We ran RPBE ΔSCF on r2SCAN+rVV10 geometries on a C atom (bonded to 3 H and C; C-C 1.52 Å) of intact adsorbed Ru(EtCp)2 on bare Mo(110) surface (areal coverage of 0.89 per square nanometer) (remark: its lab check passed, but had no case like this; partly dissociated, with a bond stretched by over 18%) and found that its C 1s core-level binding energy (CLBE, Fermi-level reference, aligned to one measured peak) is 284.94 eV.